Formula & Space group & Case & Theory & Remark & Workfunction [eV] \\
\hline
intermetallic Ta₂WMn(1 0 0) surface & Pmma, no. 51 & t_film = 8.9 Å & DFT (PBEsol) & - & 4.73 \\
Hf2Ti3Ge4 & P21/c & (010) surface, 10.3 Å film & HSE06 hybrid DFT & - & 3.36 \\
intermetallic BaIn₃Bi(1 0 0) surface & I4mm, no. 107 & t_film = 4.9 Å & DFT (PBEsol) & doubtful: the cells may differ in a second way, such as a distortion that only some of them made, so their differences needn't come from the stated change & 3.47 \\
calcium iridium nickel phosphide (CaIrNiP₂) & I-4m2, no. 119 & (1 0 0) surface, t_film = 7.9 Å & DFT (PBEsol) & - & 4.02 \\
CoNi2Al4 & C2/m & (001) surface, 12.4 Å film & r2SCAN meta-GGA & - & 4.68 \\
intermetallic Au₃CuIn & - & film with its surfaces parallel to the (100) planes, ca. 8 Å thick, in the ordered crystal's own setting, outermost In sites occupied by Ga & r2SCAN meta-GGA & - & 4.66 \\
intermetallic MgHfZrZn(1 1 0) surface & P4mm, no. 99 & t_film = 4.4 Å & r²SCAN+SOC & - & 3.66 \\
intermetallic Fe₃Co₂Ni(11-20) surface & P3m1, no. 156 & t_film = 4.9 Å & HSE06 hybrid DFT & not the ground state & 4.18 \\
lithium gold phosphide (LiAuP₂) & C2/m, no. 12 & (0 1 0) surface, t_film = 11.3 Å & HSE06 hybrid DFT & - & 4.99 \\
yttrium iridium phosphide (YIr₂P₂) & P4/nmm, no. 129 & (1 0 0) surface, t_film = 6.1 Å & HSE06 hybrid DFT & - & 4.20 \\
intermetallic Zn₇Al(1 0 0) surface & I4/mmm, no. 139 & t_film = 5.8 Å & HISS & - & 4.36 \\
intermetallic V₄WRu & - & film with its surfaces parallel to the (110) planes, film thickness ~8 Å & HSE12 & - & 4.84 \\